Calculated properties

At the DFT-PBEsol level, a neutral Pd-on-Ga antisite (Pd_Ga) in GaZnPdSr (space group R3m, No. 160) (32-atom cell) shows a density of states within about 0.4 eV of the Fermi level of 0.474 states/eV per atom.
According to DFT-HSE06, a Cd atom occupying a Cu lattice site (Cd_Cu) (site 2 of 4) in Cu₉AuPd₂ (space group P4/mmm, No. 123) (1 in 36) has a density of states within about 0.4 eV of the Fermi level of 0.188 states/eV per atom.
At the DFT-PBEsol level, a S atom occupying a N lattice site (S_N) (site 3 of 3) in AlB₃N₃As (space group Pm, No. 6) (1 in 12) shows a density of states within about 0.4 eV of the Fermi level of 0.189 states/eV per atom.
According to HISS, ordered Zr₀.₈₇₅Ti₀.₁₂₅N (space group P4/mmm, No. 123) has a density of states within about 0.4 eV of the Fermi level of 0.277 states/eV per atom.
According to DFT-HSE06, neutral interstitial N (Nᵢ) in YTe₂ (space group P4/nmm, No. 129) (24-atom cell) (remark: doubtful) has a density of states within about 0.4 eV of the Fermi level of 0.296 states/eV per atom.
According to DFT-r2SCAN, Cu₅Co₆Ru₃ (space group P3m1, No. 156) has a density of states within about 0.4 eV of the Fermi level of 0.803 states/eV per atom, a spin polarisation near the Fermi level of -21.92 % and a largest spin moment on one atom of 1.925 μB.
According to r2SCAN+D3(BJ)-ATM+SOC, a neutral C-on-N antisite (C_N) in Nb₃TiC₂N₂ (space group I4/mmm, No. 139) (32-atom cell) has a density of states within about 0.4 eV of the Fermi level of 0.379 states/eV per atom.
At the DFT-r2SCAN level, In substituting for Si in Nb5Si3 (space group P63/mcm) (1 in 12) (remark: doubtful: the average over energy may be far from the value at the Fermi level itself, and can even change the other way) shows a density of states within about 0.4 eV of the Fermi level of 0.552 states/eV per atom.
According to optB88-vdW, Mo substituting for Nb (site 3 of 3) in HfNb3CN2 (space group C2) (1 in 15) has a density of states within about 0.4 eV of the Fermi level of 0.416 states/eV per atom.
At the DFT-PBEsol level, a neutral Co vacancy (site 1 of 5) in LaZrCo10 (space group Pmmm) (24-atom cell) shows a density of states within about 0.4 eV of the Fermi level of 1.358 states/eV per atom, a spin polarisation near the Fermi level of -61.48 %, a net spin moment of the cell of 24.81 μB and a largest spin moment on one atom of 1.516 μB.
At the DFT-r2SCAN level, a neutral Si-site vacancy (V_Si) in CoSc₂Si₂ (space group P4/mbm, No. 127) (30-atom cell) shows a density of states within about 0.4 eV of the Fermi level of 0.746 states/eV per atom.
At the DFT-PBEsol level, a Cu atom occupying an Au lattice site (Cu_Au) (site 1 of 2) in Ag₂Au (space group P-62m, No. 189) (1 in 9) shows a density of states within about 0.4 eV of the Fermi level of 0.276 states/eV per atom.
At the DFT-r2SCAN level, an O atom occupying a C lattice site (O_C) (site 1 of 2) in Nb₂TaCN₂ (space group P3m1, No. 156) (1 in 8) shows a density of states within about 0.4 eV of the Fermi level of 0.287 states/eV per atom.
According to AM05, an As atom occupying a Ge lattice site (As_Ge) in a sheet of GeSbTe₃ (14.3% As) has a density of states within about 0.4 eV of the Fermi level of 0.523 states/eV per atom.
According to DFT-HSE06, a neutral Zn-site vacancy (V_Zn) (next to 1 Al and 1 Zn) in AlZn₃Sr₃ (space group P-1, No. 2) (28-atom cell) has a density of states within about 0.4 eV of the Fermi level of 0.592 states/eV per atom.
At the DFT-PBEsol level, P substituting for B in CrB-type NbB (space group Cmcm) (1 in 14) shows a density of states within about 0.4 eV of the Fermi level of 0.288 states/eV per atom.
According to r2SCAN+SOC, Ti2Ir6B (space group Fm-3m) has a density of states within about 0.4 eV of the Fermi level of 0.373 states/eV per atom.
According to DFT-HSE06, Sc4RhPd2In (space group R-3m) has a density of states within about 0.4 eV of the Fermi level of 0.431 states/eV per atom.
At the DFT-r2SCAN level, Ti3IrRh2 (space group P4/mmm) shows a density of states within about 0.4 eV of the Fermi level of 0.972 states/eV per atom.
According to DFT-HSE06, a neutral Pd vacancy (site 2 of 4) in HfPd9Bi2 (space group P4/mmm) (24-atom cell) has a density of states within about 0.4 eV of the Fermi level of 0.360 states/eV per atom.
At the DFT (LDA) level, Ag₄GeSb₃Te₈ (space group R-3m, No. 166) shows a density of states within about 0.4 eV of the Fermi level of 0.330 states/eV per atom, a shear modulus (Hill average) of 26.88 GPa, a Young's modulus (Hill average) of 71.06 GPa, an elastic constant C11 of 103.5 GPa, an elastic constant C12 of 42.60 GPa and an elastic constant C13 of 55.28 GPa.
At the DFT-r2SCAN level, AlPd₃Pt₄ (space group I4/mmm, No. 139) shows a density of states within about 0.4 eV of the Fermi level of 0.914 states/eV per atom.
According to HISS, La2Pd3AgP4 (space group P-4m2) has a density of states within about 0.4 eV of the Fermi level of 0.244 states/eV per atom.
At the GAM level, NiPdCoFe (space group P4mm, No. 99) shows a density of states within about 0.4 eV of the Fermi level of 1.097 states/eV per atom, a spin polarisation near the Fermi level of -74.05 % and a largest spin moment on one atom of 3.019 μB.